Simulation summary

When an O atom (bonded to 3 In; 2.92 Å from the defect) at an O vacancy holding one H (charge +1; as H on metal; the missing O was bonded to 2 In and 2 Zn; nearest metals Zn at 1.9 Å, In at 2.2 Å, In at 2.3 Å, Zn at 2.7 Å and In at 3.8 Å) in amorphous oxide of In and Zn in the atomic ratio 5:1 is calculated with LAK on r2SCAN geometries (remark: such values missed their lab check; a learned potential made the glass), the ¹⁷O quadrupolar coupling constant C_Q is 4.02 MHz.

When the reaction AlCl3(g) → AlCl2* + Cl* (dissociative adsorption; AlCl2 goes to the N rest atom and Cl to the In adatom) at an adatom and the nearest rest atom (bare In and bare N) on clean InN(000-1) with a 2×2 In-adatom reconstruction (1.30 nm² cell) is calculated with HSE06-D3(BJ)//r2SCAN+rVV10 (remark: r2SCAN+rVV10 missed its lab check on barriers; the saddle may be that of another motion), the ΔE‡ (from the adsorbed state) is 0.66 eV, the TS energy vs. separated reactants is -4.19 eV and the reverse barrier is 0.82 eV.

When an unsupported (112) nanosheet comprising 8 cationic layers of t-ZrO2 (P42/nmc) (indexed on a 3.6 × 3.6 × 5.2 Å cell, with 1 HF taken up on each face per 37 Å² cell) is calculated with r2SCAN+rVV10 (remark: not checked against measurements; it may have no barrier to the lower form; only metastable), the surface shear stress magnitude along the 5.08 Å cell vector is 0.43 N/m.

When C on Si's site next to Ge on Si's site in alpha-quartz SiO2 (P3221) (net spin 1 μB at charge -1 and 0 μB at charge -2) is calculated with DD-r2SCAN (remark: one charge is never the lowest (negative U); the same atoms are lower as another defect), the E(−1/−2) - E_VBM is 8.30 eV and the E_CBM - E(−1/−2) is 2.28 eV.

When BAs (F-43m) with 6.25% of the As atoms replaced by Se (2.3×10²¹ cm⁻³) (periodic array of neutral dopants, at the undoped r2SCAN lattice) is calculated with r²SCAN (remark: the same calculation in HSE06 missed its lab check), the SOC-induced change in the optical effective mass (undoped host, rigid-band approximation, same electron concentration) is 0.0 %.

We ran r²SCAN on Ta diffusion along the coincidence interface of Mo(001) with TiN(001) (matched at 8:9 surface cells, rotated by 45°, TiN strained by -0.7% and -0.7%) (remark: this method missed its lab check; an idealized interface) and found that its segregation energy relative to the most stable site in bulk Mo (negative = favourable) is -0.36 eV.

We ran G0W0@ωB97X-D3(BJ)//ωB97X-D3(BJ) on gaseous GeCl2(NEtMe) (name: dichloro(ethylmethylamido)germanium) (remark: not checked against measurements) and found that its EB of occupied level 19 (numbered from the HOMO, degenerate levels grouped) is 20.1 eV, its EB of occupied level 20 (numbered from the HOMO, degenerate levels grouped) is 22.3 eV, its EB of occupied level 21 (numbered from the HOMO, degenerate levels grouped) is 24.4 eV, its EB of occupied level 22 (numbered from the HOMO, degenerate levels grouped) is 24.5 eV, its EB of occupied level 23 (numbered from the HOMO, degenerate levels grouped) is 25.1 eV and its EB of occupied level 24 (numbered from the HOMO, degenerate levels grouped) is 28.3 eV.

When a regular Si-O bond near the interface of SiO2 on the polar faces of 4H-SiC (model 3) (0.2 Å into the amorphous SiO2 from interface 1, the Si face, (0001), of 4H-SiC against SiO2, total charge 0, reaction: Si-O + HF → Si-F + H-O) is calculated with r²SCAN (remark: one path at one site in one model; not checked against measurements), the energy of the initial state with respect to the neutral site plus free HF is -0.19 eV, the saddle-point energy relative to the neutral site and HF at infinite separation is 0.56 eV and the EFS − E(site⁰) − E(HF, gas) is -1.04 eV.

We ran rev-vdW-DF2 on the band of the twist of NH2 bonded to two Si (mixed with the Mo-N stretch of N bonded to Mo and Si; one mode per cell) at the reacting site after the step N-H* + MoCl5 → N-MoCl4* + HCl on β-Si3N4(0001) with 6.0 NH2 and 6.0 NH per nm² (1.5 nm² cell) (remark: not checked against measurements; other bonds also changed, which the equation doesn't show; the product may have lower forms) and found that its surface-normal component of the infrared intensity per cell is 30 km/mol.

We ran LAK with a full core hole on r2SCAN geometries on an O atom (neighbours Zn at 1.94 Å (which has 4 O), Zn at 1.94 Å (5 O), Zn at 2.10 Å (4 O), In at 2.19 Å (6 O)) in a-InGaZnO (In:Ga:Zn = 2:1:3) (defect-free, quenched sample 6, 1 eV broadening, energy scale calibrated to ZnO's measured peak) (remark: such values missed their lab check; a learned potential made the glass) and found that its rising-edge energy at 0.25 Mb in the O K-edge absorption spectrum is 531.79 eV, its O K-edge absorption centroid position in the 528–548 eV window is 538.78 eV, its O K-edge XAS peak position (1st of 2 peaks) is 533.6 eV and its energy position of oxygen K-edge XANES peak 2 of 2 is 536.9 eV.

We ran r²SCAN on a Ga atom (bonded to 4 O at 1.80 to 1.89 Å) (the higher in coupling of 2 such) in amorphous oxide of Ga and Zn in the atomic ratio 2:1 (defect-free, quenched sample 3) (remark: such values missed their lab check; a learned potential made the glass) and found that its ⁷¹Ga quadrupole coupling constant (C_Q) is -15.8 MHz and its asymmetry parameter of the nuclear quadrupole interaction is 0.47.

We ran r2SCAN molecular dynamics on the recoil ejection of WF2 from the surface of (110) surface of tungsten, initially bare, with 7.1 fluorine atoms added per square nanometer (kick along the outward normal to the group WF2 as a whole with ligands that it shared with its neighbours, which has 10 W-W and 3 F-W bonds to the surface and whose W lies 1.55 Å below the highest atom, 0.85 nm² cell at 0 K, one trajectory after a recoil of 12.25 eV) and found that its vertical displacement of WF2 at 184.49 fs is 3.52 Å, its vertical displacement of WF2 at 236.79 fs is 4.01 Å and its vertical displacement of WF2 at 302.17 fs is 4.52 Å.